First-principles data

- Mo diffusion along the Σ5 (210)[001] symmetric tilt grain boundary in fcc Rh: RPBE (remark: the same calculation in r2SCAN missed its lab check) segregation energy from its most stable site in bulk Rh (negative if bound) -0.05 eV